{"compound": "CsSr2As (cesium strontium arsenide)", "space_group": "R-3m", "method": "r²SCAN+rVV10", "current spin polarization (I_maj − I_min)/(I_maj + I_min) [%]": 23, "rms Fermi velocity [10⁵ m/s]": 4.13, "lowest Drude plasma frequency in any crystal direction [eV]": 1.20, "resistivity–mean free path product [10⁻¹⁶ Ω m²]": 51.0, "ρλ along the best axis [10⁻¹⁶ Ω m²]": 39.2, "ρ0λ along the worst transport axis [10⁻¹⁶ Ω m²]": 127.7}
{"compound": "Ru2CuAl3 intermetallic", "space_group": "Cmmm", "method": "r2SCAN", "current spin polarization (I_maj − I_min)/(I_maj + I_min) [%]": 0.00, "lowest Drude plasma frequency in any crystal direction [eV]": 4.13, "ωp (maximum over directions) [eV]": 4.84, "resistivity–mean free path product [10⁻¹⁶ Ω m²]": 16.3, "ρλ along the best axis [10⁻¹⁶ Ω m²]": 15.0, "ρ0λ along the worst transport axis [10⁻¹⁶ Ω m²]": 19.7}
{"compound": "Ba5Rh2Pd2Ge4H5F", "space_group": "I-4m2", "method": "r2SCAN", "current spin polarization (I_maj − I_min)/(I_maj + I_min) [%]": 0.00, "lowest Drude plasma frequency in any crystal direction [eV]": 0.04, "ωp (maximum over directions) [eV]": 3.21, "resistivity–mean free path product [10⁻¹⁶ Ω m²]": 29.4, "ρλ along the best axis [10⁻¹⁶ Ω m²]": 19.6, "rms Fermi velocity [10⁵ m/s]": 3.66}
{"compound": "Hf2CO", "space_group": "P4/mmm", "method": "r2SCAN", "current spin polarization (I_maj − I_min)/(I_maj + I_min) [%]": 0.00, "lowest Drude plasma frequency in any crystal direction [eV]": 6.89, "ωp (maximum over directions) [eV]": 7.58, "resistivity–mean free path product [10⁻¹⁶ Ω m²]": 8.4, "ρλ along the best axis [10⁻¹⁶ Ω m²]": 7.4, "ρ0λ along the worst transport axis [10⁻¹⁶ Ω m²]": 9.0}
{"compound": "AsTe2", "space_group": "P-3m1", "method": "r²SCAN+D4", "current spin polarization (I_maj − I_min)/(I_maj + I_min) [%]": 0.00, "rms Fermi velocity [10⁵ m/s]": 12.66, "a-axis plasma frequency [eV]": 8.76, "intraband plasma frequency for b-axis polarisation [eV]": 8.76, "plasma energy along the c direction [eV]": 9.95, "lowest Drude plasma frequency in any crystal direction [eV]": 8.76}
{"compound": "SbTe4", "space_group": "P21/m", "method": "r2SCAN", "current spin polarization (I_maj − I_min)/(I_maj + I_min) [%]": 0.00, "lowest Drude plasma frequency in any crystal direction [eV]": 2.53, "ωp (maximum over directions) [eV]": 6.85, "resistivity–mean free path product [10⁻¹⁶ Ω m²]": 19.1, "ρλ along the best axis [10⁻¹⁶ Ω m²]": 12.6, "ρ0λ along the worst transport axis [10⁻¹⁶ Ω m²]": 61.5}
{"compound": "TiTaN2 (titanium tantalum nitride)", "space_group": "P6_3/mmc", "method": "r2SCAN", "current spin polarization (I_maj − I_min)/(I_maj + I_min) [%]": 12, "lowest Drude plasma frequency in any crystal direction [eV]": 3.91, "ωp (maximum over directions) [eV]": 4.85, "resistivity–mean free path product [10⁻¹⁶ Ω m²]": 11.1, "ρλ along the best axis [10⁻¹⁶ Ω m²]": 8.4, "ρ0λ along the worst transport axis [10⁻¹⁶ Ω m²]": 13.3}
{"compound": "half-Heusler VCoSb", "method": "r2SCAN", "current spin polarization (I_maj − I_min)/(I_maj + I_min) [%]": 100, "lowest Drude plasma frequency in any crystal direction [eV]": 1.90, "ωp (maximum over directions) [eV]": 1.90, "resistivity–mean free path product [10⁻¹⁶ Ω m²]": 22.5, "ρλ along the best axis [10⁻¹⁶ Ω m²]": 22.5, "ρ0λ along the worst transport axis [10⁻¹⁶ Ω m²]": 22.5}